First-principles data

At the PBE+D3(BJ) level, the Cl_S defect in MoSSe (R3m) (with 25% chlorine and -3% equibiaxial strain parallel to (0001) in the ordered crystal's frame) shows a lattice parameter a of 3.120 Å, a length of lattice vector c of 18.96 Å, a ⟨dNN⟩ (dopant site, 3-fold coordination) of 2.462 Å and a change in cell volume per atom of 1.235 %.
According to DFT (PBE), MnS₂ (manganese disulfide) (Pa3̄) has a lattice parameter a of 5.527 Å, a density of 4.683 g/cm³, an avg. NN distance rNN of 2.285 Å and a shortest interatomic distance d_min of 2.276 Å. When MnS2 (cubic, Pa-3) is measured, the density is 3.463 g/cm³.
According to DFT (PBEsol), InCu₃O₂(0001) surface (R3̄m) (13.0 Å thick film) has an avg. NN distance rNN of 1.931 Å, a film thickness (nucleus to nucleus) of 10.60 Å and a shortest interatomic distance d_min of 1.821 Å.
At the r2SCAN+D3(BJ)-ATM level, the Va_Zn⁰ defect in ZnCdTi₂O₆ (R3) (periodic cell with 40 atoms) shows a net spin magnetic moment per cell of 2 μB and a maximum site-projected spin moment of 0.139 μB.
At the DFT-LDA level, PbCdTe₂ (R3̄m) shows a DOS within ~0.2 eV of EF of 0.152 states/eV per atom and an average vF of 5.181 10⁵ m/s.
According to MACE-MPA-0 (machine-learned potential), Hf₄SeS₃Te₄ (P3m1) (remark: doubtful: it includes the strain energy of another functional's geometry) has a formation enthalpy of -1.16 eV/atom.
According to DFT (PBE), Hf₂TaC₃ (I4/mmm) has a lattice parameter a of 3.244 Å and a length of lattice vector c of 13.73 Å.
According to DFT (PBEsol), CSi₂(110) surface (Imma) (6.4 Å thick film) has an avg. NN distance rNN of 1.806 Å, a film thickness (nucleus to nucleus) of 5.868 Å and a shortest interatomic distance d_min of 1.500 Å.